formula & symmetry & case & method & remark & substitution energy E$_{sub}$ [eV] \\
\hline
Nb5Si3 & P63/mcm & Bi substituting for Si, 1 in 12 & r2SCAN & - & 2.9 \\
trigonal La$_{3}$RhPt$_{2}$In$_{3}$ & P31m & Al$_{\mathrm{In}}$ defect, 1/9 substitution & r2SCAN & - & -0.1 \\
cubic ZrCu$_{4}$Al & F$\bar{4}$3m & Sn$_{\mathrm{Al}}$ defect, 1/4 substitution & r2SCAN & - & 0.8 \\
tetragonal Ba$_{2}$TiRuO$_{6}$ & P4/mmm & F$_{\mathrm{O}}$ defect (next to 2 Ru), 1/18 substitution & PBEsol & - & -0.6 \\
tetragonal Mg$_{2}$WRh$_{3}$ & P4/mmm & Zn$_{\mathrm{Mg}}$ defect, 1/8 substitution & PET-MAD-S 1.6 (machine-learned potential) & - & 0.0 \\
monoclinic Sr$_{3}$Al$_{2}$Si$_{2}$ & C2/m & Ge$_{\mathrm{Al}}$ defect, 1/10 substitution & HSE06 & - & -0.3 \\
trigonal germanium carbide & P3m1 & N$_{\mathrm{C}}$ defect (site 4 of 5), 1/15 substitution & TPSS & doubtful: it includes the strain energy of another functional's geometry & 0.6 \\
tetragonal beryllium telluride & P4$_{2}$/mnm & I$_{\mathrm{Te}}$ defect, 1/16 substitution & SevenNet-l3i5 (machine-learned potential) & - & 0.1 \\
HfSn3S8 & Pm & Sb substituting for Sn (site 2 of 3), 1 in 6 & r²SCAN+D3(BJ) & - & 0.8 \\
hexagonal tantalum diselenide & P$\bar{6}$m2 & Sb$_{\mathrm{Ta}}$ defect (site 1 of 3), 1/12 substitution & rVV10 & - & 3.2 \\
monoclinic Pb$_{7}$S$_{2}$Se$_{5}$ & C2/m & I$_{\mathrm{S}}$ defect, 1/6 substitution & rev-vdW-DF2 & - & 0.4 \\
tetragonal Ag$_{4}$Zn$_{5}$ & I4/mmm & Ni$_{\mathrm{Zn}}$ defect (next to 4 Ag and 8 Zn), 1/15 substitution & HSE06 & - & 0.2 \\